Compound, Symmetry, Method, Result, experimental value
Be₂N₃P, Cmc2₁, r²SCAN+rVV10, bulk modulus 234 GPa, -
ternary skutterudite Ge₃Ir₂Se₃, -, r²SCAN, density 8.73 g/cm³; energy above competing phases -85 meV/atom; cohesive energy 4.70 eV/atom, "IrGe1.5Se1.5 (alloy, skutterudite-type): density = 8.89 g/cm³ (298 K, X-ray diffraction)"